{"formula": "Ta6W5Co intermetallic", "sg": "Immm, orthorhombic", "xc": "EAM (force field)", "remark": "without LO-TO splitting", "highest zone-center phonon frequency [cm-1]": 208}
{"formula": "Zr6CuAuAl4", "sg": "I4/mmm", "xc": "DFT (PBEsol)", "bulk modulus [GPa]": 117}
{"formula": "MoNi4Cu intermetallic", "sg": "I422, tetragonal", "xc": "WC", "density of states within about 0.2 eV of the Fermi level [states/eV per atom]": 0.991}
{"formula": "hafnium telluride Hf3Te4", "sg": "C2/m, monoclinic", "case": "at 4.5 GPa", "xc": "SevenNet-0 (machine-learned potential)", "volume [Å³/atom]": 25.2}